* fluorinated α-Al2O3(0001), θ(F) = 10.2 nm⁻², ligand transfer F* + Al(C2H5)3 → C2H5* + AlF(C2H5)2, which hands C2H5 to a top Al atom (originally bonded to 2 O and 2 F), surface area of 1.37 nm² per cell: r²SCAN+rVV10 (remark: the starting site has a lower form) Bader charge of the reacting F atom at the transition state -0.93 e, Bader charge of the reacting C atom at the transition state -0.77 e
* SiH3CH3(ads) → CH3(ads) + SiH3(ads) on NbSi2(10-12) (Si termination, F precoverage 16.3 nm⁻²), in-plane cell area 1.53 nm²: rev-vdW-DF2 (remark: this method missed its lab check on clean surfaces' barriers; the surface itself rearranges; the layer rearranges into a higher form than its reference, and a lower one may exist; the layer has a lower arrangement that the search missed; may include a further rebuilding of the surface; a lower path, on which other bonds change too, may exist) reverse activation barrier from the separately adsorbed products 3.89 eV
* low quartz (silicon(IV) oxide), Vac_Si-P_Si, net magnetization 1 μB (q = -2), 0 μB (q = -3), metastable geometry for q = -2: HSE06 (remark: one charge is never the lowest (negative U); an unsure charge correction) mass-weighted displacement ΔQ between the charge states (-2/-3) 3.46 amu^½ Å, largest displacement of an atom between the charge states (-2/-3) 0.30 Å
* H2O(ad) on an Ir(111) slab preloaded with 3.1 acac ligands per nm², 1.61 nm² cell, acac: acetylacetonate: rev-vdW-DF2 (remark: the layer rearranges into a lower form than its reference; the layer has a lower arrangement that the search missed; the search may have missed a lower arrangement of the layer) shortest bond from adsorbate O to surface Ir 2.23 Å, longest O-H bond length within the adsorbate 1.00 Å
* fluorinated (-111) facet of m-HfO2 carrying 18.3 F per square nanometre, reaction Hf(py)2* + 4 F* → Hf vacancy + HfF4(py)2(g) (py = pyridine) at a top Hf atom (originally bonded to 6 F; already out on the surface, 6.3 Å from its lattice site), reconstructed surface, 1.31 nm² cell: rev-vdW-DF2//r²SCAN+rVV10 (remark: not checked against measurements; crowded by its periodic images; the surface has many rebuilt forms, and lower ones may exist; the surface is metastable, as it has a lower form) desorption energy of the etch product 3.14 eV
* polar orthorhombic (Pca21) Hf0.5Zr0.5O2 with Gd on 12.5% of the cation sites and compensating vacancies on 3.12% of the O sites, (111) film at 0% biaxial strain, one quasi-random Hf14Zr14Gd4O62 cell, uniform polarization reversal with oxygen crossing the cation planes, through Pbcm: PBEsol (remark: not checked against measurements) switching barrier 164.8 meV per formula unit, energy of the reversed state relative to the start, with the dopants left in place 24.1 meV per formula unit, spontaneous polarization (half the charge switched along c) 69.9 μC/cm²
* hydroxyl-covered monoclinic HfO2(-111) with OH densities of 2.3 nm⁻² (terminal) and 2.3 nm⁻² (bridging), Sn atom (in C4H12N2Sn; bonded to 2 N, and to 2 O of the surface) of the adsorbed product of the step O-H* + O-Sn(NMe2)3* → (O)2Sn(NMe2)2* + HNMe2 (earlier: Sn(NMe2)4 binds at O-H and loses NMe2 as HNMe2), adsorption density 0.76 nm⁻²: PBEsol ΔSCF on r²SCAN+rVV10 geometries (remark: its lab check passed, but had no case like this; its calibration, in a metal, may not carry over; the product may have lower forms) core-level Sn 3d5/2 binding energy (from the vacuum level of the adsorbate-free surface, calibrated to one measured line) 491.61 eV
* 3C-carborundum (space group F-43m, cubic), Vac_C-B_C, 3C polytype, charge 0, spin 1/2, about Cs symmetry, nucleus: Si with 3 C at 1.87 to 1.92 Å, with the most spin: DD-PBE0 on HSE06 geometries (remark: the isotropic part lacks core polarization) isotropic ²⁹Si hyperfine coupling a -155 MHz, axial ²⁹Si hyperfine coupling b (A∥ = a + 2b) -20.2 MHz
* monoclinic zirconium(IV) oxide (space group P2_1/c, monoclinic), Si_Zr-C_O, charge +3, at a 3-fold site of O, C1 symmetry, local vibrational mode: the 3rd highest of 3: HSE06 at r²SCAN's lattice (remark: its lab check passed, but had no case like this; may lie within the host's longitudinal optical band) harmonic wavenumber 832 cm-1
* solid Sn(C7H5O2)2(Me)2 (C7H5O2 has SMILES O=c1cccccc1[O-]), crystalline molecular solid, P21/c symmetry, primitive-cell Z = 4: rev-vdW-DF2 (remark: this method missed its lab check on differences between like compounds; this functional's sublimation energies depend on the pseudopotentials) static sublimation energy (no vibrations) 137.0 kJ/mol, sublimation enthalpy at 298 K 131.3 kJ/mol, energy to separate the crystal into unrelaxed molecules 145.1 kJ/mol, energy change of a free molecule on relaxing from its shape in the crystal -8.1 kJ/mol
* Ta(CH3O)5(NH2)* + H* → Ta(CH3O)4(NH2)* + CH3OH* on the N-terminated ε-TaN(10-11) surface: rev-vdW-DF2 (remark: this method missed its lab check) activation barrier from the separately adsorbed reactants 1.98 eV
* wurtzite aluminium nitride, Mg_Al-Li_Al, charge 0, spin 3/2, about Cs symmetry, nucleus: N with 3 Al at 1.86 to 1.87 Å and 1 Li at 2.03 Å, 3.08 Å from the atom with the most spin: PBEsol on HSE06 geometries isotropic ¹⁴N hyperfine coupling a 4.32 MHz, axial ¹⁴N hyperfine coupling b (A∥ = a + 2b) 3.15 MHz, quadrupole coupling eQVzz/h of ¹⁴N 1.20 MHz, net spin on the atom (in its Voronoi cell) 0.268 electrons
* single Au adatom at an A step (with a square microfacet) of Os(0001): transition-state theory on PBEsol with r²SCAN+rVV10's prefactor (remark: the same calculation in r2SCAN+rVV10 missed its lab check on barriers) rate per path of hopping on the terrace (25 °C) 3.4e+09 s⁻¹, rate per path of hopping on the terrace (100 °C) 1.1e+10 s⁻¹, rate per path of hopping on the terrace (250 °C) 3.9e+10 s⁻¹
* NH2- and NH-covered beta-phase Si3N4(0001) (6.0 and 6.0 per nm², respectively), N atom (in C6H18N3Zr; bonded to 2 H and Zr; accepting an H bond from N) of the adsorbed product of the step N-Zr(NEtMe)3* + NH3 → N-Zr(NH2)(NEtMe)2* + HNEtMe (earlier: Zr(NEtMe)4 binds at N-H and loses NEtMe as HNEtMe), adsorption density 0.67 nm⁻²: HSE06 ΔSCF on r²SCAN+rVV10 geometries (remark: not checked against measurements; the product may have lower forms) core-level N 1s binding-energy shift (relative to N bonded to 3 H in gaseous NH3) -4.40 eV
* wurtzite gallium mononitride (space group P6_3mc, hexagonal), Vac_Ga-In_Ga, charge -1, spin 1, about Cs symmetry, nucleus: N with 2 Ga at 1.85 Å and 1 In at 2.04 Å, 3.3 Å from the atom with the most spin: r²SCAN on HSE06 geometries (remark: in a test radical the isotropic part was over 25% off the all-electron value) isotropic ¹⁴N hyperfine coupling a 10.5 MHz, axial ¹⁴N hyperfine coupling b (A∥ = a + 2b) 3.43 MHz
* melt-quenched amorphous InGaZnO4 (quench rate 3 K/ps), O atom (of a hydroxyl; neighbours Ga at 1.84 Å (which has 4 O), Zn at 2.02 Å (5 O); H at 0.983 Å; 0.98 Å from the defect) at interstitial H (charge +1; as a hydroxyl; nearest metals Ga at 2.4 Å, Zn at 2.5 Å, In at 2.9 Å, Zn at 3.0 Å and Ga at 3.3 Å): r2SCAN (remark: such values missed their lab check; a learned potential made the glass) quadrupole coupling C_Q of ¹⁷O 7.41 MHz, field-gradient asymmetry η 0.59
* Ti substituting for Si at the coincidence interface of tetragonal WSi2(110) with Si-terminated 3C-SiC(111), one solute atom per 0.71 nm², matched at 4:9 surface cells, rotated by 0.2°, SiC strained by -1.7% and -2.5%: RPBE (remark: the same calculation in r2SCAN missed its lab check; an idealized interface, with no sites tried inside the SiC) Rice-Wang change in the work of separation per solute atom (negative if embrittling) (solute on the WSi2 fracture surface) 0.06 eV
* ligand-transfer intermediate in the gas-phase reaction MoH(O)2Br + BH3 → MoH2(O)2 + BH2Br, spin singlet, original and newly formed bonds coexisting: ωB97X-D3(BJ) entropy at 298 K and 1 bar relative to the separated reactants -153.3 J/(mol K), Mo-B distance (additional bond between the two reactants) 2.36 Å, Mo-B Mayer bond order (additional bond between the two reactants) 0.34, Mo-H distance (additional bond between the two reactants) 2.17 Å, Mo-H Mayer bond order (additional bond between the two reactants) 0.15, total Hirshfeld charge on the first reactant's atoms 0.13 e
* gaseous MgCp(vinyl), name: (cyclopentadienyl)(vinyl)magnesium: binary-encounter-Bethe (BEB) theory on Hartree-Fock orbitals with an ωB97M-V threshold (remark: this method missed its lab check) peak total electron-impact ionization cross section 18.4 Å²
* adsorbate-free Rh(111), gain peak (mostly the Si-H stretch of SiH bonded to three Rh) in the infrared difference spectrum (after less before, reacting groups only, field normal to the surface, 20 cm-1 line width) of the step SiH2Cl* → SiH2* + Cl* (earlier: SiH2Cl2 dissociates at its bond to Cl), in-plane cell area of 1.0 nm²: r²SCAN+rVV10 (remark: such values missed their lab check in r2SCAN+rVV10; the product may have lower forms) harmonic wavenumber 2160 cm-1
* α-quartz germanium(IV) oxide (space group P3_121, trigonal), H_i-Al_Ge, charge +1, spin 1/2, about C1 symmetry, nucleus: Ge with 4 O at 1.72 to 1.83 Å, 1.83 Å from the atom with the most spin: r²SCAN on HSE06 geometries (remark: HSE06, which gave the structure, may spread the hole too far) quadrupole coupling eQVzz/h of ⁷³Ge -42.7 MHz, net spin on the atom (in its Voronoi cell) -0.010 electrons
* adsorbate-free Al(111), band of the antisymmetric deformation of CH3 bonded to N (mixed with the umbrella of CH3 bonded to N; 15 modes per cell) at the reacting site after the step Hf(NMe2)4 → Hf(NMe2)3* + NMe2*, in-plane cell area of 1.1 nm²: r²SCAN+rVV10 (remark: not checked against measurements; the product may have lower forms) infrared intensity (per cell, field normal to the surface) 12 km/mol
* gaseous MgCp(iPr)⁺, doublet, cation of: (cyclopentadienyl)(isopropyl)magnesium: ωB97X-D3(BJ) Hirshfeld charge on the Mg atom 0.63 e, Hirshfeld charge on the cyclopentadienyl ligand -0.05 e, Hirshfeld charge on the isopropyl ligand 0.42 e, Hirshfeld spin population on the Mg atom 0.11, Hirshfeld spin population on the cyclopentadienyl ligand 0.01, Hirshfeld spin population on the isopropyl ligand 0.88
* the reaction HCOOH* + Cl* → HCOO* + HCl* on Mo(321) precovered with 7.2 Cl per nm², 1.11 nm² cell: harmonic transition-state theory on rev-vdW-DF2 (remark: this method missed its lab check on clean surfaces' barriers; the layer rearranges into a higher form than its reference, and a lower one may exist; the barrier may be too high, as the path starts above the reactants' lowest state) log10 of the forward rate constant in s⁻¹ (200 °C, per site at unit coverages) -4.3, log10 of the forward rate constant in s⁻¹ (300 °C, per site at unit coverages) -1.1, log10 of the forward rate constant in s⁻¹ (400 °C, per site at unit coverages) 1.1
* the reaction PH* → H* + P* on Cu(111): optB88-vdW//rev-vdW-DF2 (remark: not checked against measurements) reaction energy (each species adsorbed separately) -0.07 eV
* Hf–N bond cleavage in HfF3-NH2 (a cluster model of an oxidized hafnium nitride surface) by OH⁻ in aqueous solution, extra explicit H2O: 3, etchant: 1 mol/L, reaction type: hydrolysis: DLPNO-CCSD(T)/CBS//B3LYP-D4 plus ωB97M-V/SMD solvation (remark: this method missed its lab check; includes the metal's uptake of water; the metal may hold too few waters) Gibbs energy of the reactant complex relative to the separated reactants (25 °C) -205.8 kJ/mol, Gibbs energy of the transition state relative to the separated reactants (Hf-N breaks, 25 °C) -150.0 kJ/mol, Gibbs energy of the product complex relative to the separated reactants (25 °C) -192.5 kJ/mol
* Ru(0001) surface with a (2×2) overlayer of O in hcp hollows at 0.25 ML coverage, band of the C-H stretch of CH3 bonded to N (the 3rd highest in wavenumber of 3 such; one mode per cell) at the reacting site after the step Ti(NMe2)4 → Ti(NMe2)3* + NMe2*, in-plane cell area of 1.0 nm²: PBEsol (remark: such values missed their lab check in r2SCAN+rVV10; the product may have lower forms) harmonic wavenumber 2298 cm-1
* rhombohedral perovskite lanthanum aluminium oxide, N_O-F_O, minimum-energy configuration at every charge state: DD-r²SCAN (remark: rough, as the host's stress is far from linear; its two charges lie on unlike sites or axes; not checked against measurements) pressure coefficient of the transition level's height above the valence band (+1/0) -2 meV/GPa, pressure coefficient of the transition level's depth below the conduction band (+1/0) -7 meV/GPa
* zinc-blende Si0.5Ge0.5, H_i-Sn_Ge, an ordered alloy, charge 0, spin 1/2, about C3v symmetry, nucleus: Ge with 4 Si at 2.39 to 2.41 Å and 1 H at 2.74 Å, 3.88 Å from the atom with the most spin, mean of 3 alike: HSE06 (remark: this charge is never the stable one; sensitive to the k-mesh; rough, as it's sensitive to the k-mesh; the isotropic part lacks core polarization) isotropic ⁷³Ge hyperfine coupling a -12.0 MHz, axial ⁷³Ge hyperfine coupling b (A∥ = a + 2b) -2.05 MHz
* interstitial Si near the interface of HfO2/SiO2 on Si(001), 1.7 Å into the amorphous SiO2 from interface 2, the first interface of SiO2 with HfO2, bonded to 2 O at charge +2, bonded to 3 O + 1 Si at charge 0, Fermi level at the VBM of Si, against Si: HSE06 (remark: one site in one model; includes a wider rearrangement of the stack; the defect moves or rebonds away from this site; not checked against measurements) formation energy (charge 0) 2.71 eV
* [SiH2(OH)(BH3)]⁻ + NH2OH → [BH4]⁻ + SiH2(OH)(ONH2) (in water), pure water as a continuum only, non-dissociated solutes at 1 mol/L: LC-ωPBE-D3(BJ)/SMD//B3LYP-D4 (remark: checked against only a few measurements; continuum solvation is poor at so high a charge) Gibbs energy of reaction at 25 °C -80.6 kJ/mol
* a-InGaZnO (In:Ga:Zn = 1:4:1), O atom (bonded to 1 In and 2 Ga; 2.84 Å from the defect) at interstitial H (charge -1; as a hydroxyl; nearest metals Ga at 2.3 Å, Ga at 2.5 Å, Ga at 2.5 Å, Ga at 2.9 Å and In at 3.3 Å): HSE06 on r²SCAN geometries (remark: such values missed their lab check; a learned potential made the glass; metals trap two of the electrons, and in HSE06 such forms are almost never as stable as charge +1; includes a lasting rearrangement of the glass) quadrupole coupling C_Q of ¹⁷O 6.68 MHz